{"compound": "F9Ga3H4N", "space_group": "P6_3mc, No. 186", "system": "(11-21) face", "method": "DFT (PBEsol)", "remark": "perhaps lowered by a distortion", "surface energy per unit area [J/m²]": 0.06}
{"compound": "Co7Mn", "space_group": "Im-3m, No. 229", "system": "(321) face", "method": "DFT (r2SCAN)", "surface energy per unit area [J/m²]": 2.64}